{"compound": "Mo(cyclo[CCHCHCHCH])Cp adsorbed on Mo/N-terminated β-Mo2N(001)", "method": "rev-vdW-DF2", "length of the longest Mo-C bond within the adsorbed species [Å]": 2.42}